At the HSE06 on r2SCAN geometries level, F-43m SiGe with [Be_Si] = 1.5×10²¹ cm⁻³ (6.25% of Si sites) (ordered alloy, periodic array of neutral dopants, at the undoped r2SCAN lattice, no spin-orbit coupling) (remark: this method missed its lab check) shows a m*<sub>opt</sub> (holes) of 0.386 m0 and an unscreened Drude plasma energy of 3.23 eV.
According to LAK on r2SCAN+rVV10 geometries, 2H-WSe2 (P63/mmc) with V on 12.5% of the W sites (2.0×10²¹ cm⁻³) (bulk layered crystal, periodic array of neutral dopants, at the undoped r2SCAN+rVV10 lattice, no spin-orbit coupling) (remark: the same calculation in HSE06 missed its lab check; the band is ill-defined at some k-points; the mass is rough, as the band is strongly mixed; the sampled k-points may miss some valleys) has a m*<sub>opt</sub> (holes) of 1.01 m0 and an unscreened Drude plasma energy of 1.66 eV.